Calculated properties

r2SCAN+rVV10 predicts that a (110) slab of monoclinic AsAu2SbTe2 [P21/c, monoclinic] has a surface energy of 0.4 J m-2.
r2SCAN+rVV10 predicts that tetragonal CoGa2Mg [I4/mmm, tetragonal] has a mass density of 6.68 g/cm^3, an energy above the convex hull of competing phases of 171 meV atom⁻¹, an energy of cohesion of 3.27 eV per atom and a DOS(EF) of 0.28 per eV per atom.
HSE06 predicts that monoclinic Hg3MoO4 [P2/c, monoclinic] has a calculated energy gap of 1.3 eV.
r2SCAN gives AlRe2O6 [P42/mnm] a net spin moment of 0.0 Bohr magnetons per atom.
r2SCAN gives Hf3SnO8 [Immm] a net spin moment of 0.0 Bohr magnetons per atom.
r2SCAN gives orthorhombic Ir2Sb4SnTe [Pnnm, orthorhombic] an atomic volume of 26 Å³/atom.
HSE06 gives monoclinic CsIn2Te4Tl [C2/c, monoclinic] a calculated Eg^dir of 1.94 eV and a calculated band-gap energy (incl. SOC) of 1.66 eV.
r2SCAN gives a (110) slab of orthorhombic MgS8SrTm5 [Immm, orthorhombic] a surface energy of 0.6 J m-2.
G0W0 from r2SCAN gives rhombohedral As7LiNa6S14Sc14 [R-3, rhombohedral] (start: r²SCAN, carriers: electrons) a smallest principal electron effective mass (G₀W₀) of 0.38 m_0, a G0W0 electron effective mass along the heaviest direction of 2.06 m_0, an assured G0W0 electron DOS effective mass of 1.74 m_0, an electron complexity factor (G0W0) of 6.2 and an assured Fermi surface complexity factor for electrons from G0W0 of 6.2.
r2SCAN predicts that CaLa2Bi2HfO4 [Amm2] has a polarised reflectance contrast ΔR at 633 nm of 8 points and a CIELAB a* − b* of 27.
r2SCAN gives tetragonal Bi2BrClDy2Nd2O8 [P4mm, tetragonal] a compression modulus of 57 GPa.
r2SCAN+rVV10 gives SrAl2Te4 [I422] a net spin moment of 0.0 Bohr magnetons per atom.
r2SCAN predicts that a (110) slab of orthorhombic Br2OSr2 [Ibam, orthorhombic] has a surface energy of 0.3 J m-2.
r2SCAN+rVV10 predicts that orthorhombic B6NaSi [Cmcm, orthorhombic] has an atomic volume of 9 Å³/atom.
Boltzmann equation in PET-MAD, on a structure that the potential relaxed and DFT didn't gives rhombohedral zinc hexafluorosilicate (ZnSiF6) [R-3, rhombohedral] (temperature: 300) an average κL at 300 K (MLIP, BTE) of 4.50 W/(m·K), a MLIP-BTE lattice thermal conductivity κL in the best-conducting direction at 300 K of 5.39 W/(m·K), a phonon thermal conductivity κph in the direction where it is lowest, from the Boltzmann equation with an ML potential at 300 K of 4.06 W/(m·K), a ratio of maximum to minimum directional lattice thermal conductivity at 300 K from the Boltzmann transport equation with a machine learning interatomic potential of 1.33, a MLIP-BTE average κ_lat at 300 K with no isotope scattering of 4.52 W/(m·K) and a mean relative phonon linewidth at 300 K (BTE, machine-learning potential) of 2.90 %.
Boltzmann equation in r2SCAN gives orthorhombic CuTe3ThTl [Pnma, orthorhombic] (temperature: 300) a Tr(κL)/3 (r2SCAN, T = 300 K) of 0.58 W/(m·K), a lowest principal lattice thermal conductivity at 300 K from the phonon Boltzmann equation with r2SCAN force constants of 0.51 W/(m·K), a max-to-min anisotropy ratio of the phonon thermal conductivity at 300 K from r²SCAN BTE calculations of 1.29, a mean relative phonon linewidth at 300 K (BTE, r2SCAN) of 6.01 % and a wave-like tunneling fraction of the lattice thermal conductivity at 300 K from the Boltzmann transport equation with r2SCAN of 23.43 %.